{"compound": "Cu₂NiSn", "space_group": "Amm2", "system": "-1% biaxial strain in the (001) plane", "method": "WC", "density of states within about 0.2 eV of the Fermi level [states/eV per atom]": 0.442}
{"compound": "TiVO₄", "space_group": "I-4m2", "system": "-0.5% uniaxial strain along [001]", "method": "PBE+U", "density of states within about 0.2 eV of the Fermi level [states/eV per atom]": 0.608, "spin polarisation near the Fermi level [%]": 100, "largest spin moment on one atom [μB]": 1.129}
{"compound": "ordered Hg₀.₅Zn₀.₅Se", "space_group": "R-3m", "system": "on the lattice of PbZnSe2", "method": "PBE", "density of states within about 0.2 eV of the Fermi level [states/eV per atom]": 0.438}
{"compound": "TiTaNb₂Ru₄", "space_group": "Amm2", "method": "revPBE", "density of states within about 0.2 eV of the Fermi level [states/eV per atom]": 0.945}